First-principles data

Formula; Space group; System; Method; Remark; Surface energy σ [J/m²]
Pt7Ni2; No. 162; (11-20) slab, film thickness 9.4 Å; DFT (PBEsol); -; 2.17
PtPd8; I4/mmm; (001) surface, 5.8 Å film; HSE06 hybrid DFT; doubtful: it includes the strain energy of another functional's geometry; 1.55
SrAu2Sn2; P21/m; (010) surface, 4.6 Å film; HSE06 hybrid DFT; doubtful: it includes the strain energy of another functional's geometry; 0.59
Ag8In; No. 139; (001) slab, film thickness 6.2 Å; HSEsol; doubtful: it includes the strain energy of another functional's geometry; 1.01
InRhO3; Pnma; (001) surface, 5.3 Å film; HSE06 hybrid DFT; -; 1.65
ScPdGa; P-6m2; (11-20) surface, 8.7 Å film; HSEsol; doubtful: it includes the strain energy of another functional's geometry; 1.76
CuHgO2; No. 12; (010) slab, film thickness 6.0 Å; r2SCAN meta-GGA; -; 1.42
HfS; No. 109; (110) slab, film thickness 17.9 Å; PET-OMat-S (machine-learned potential); -; 1.43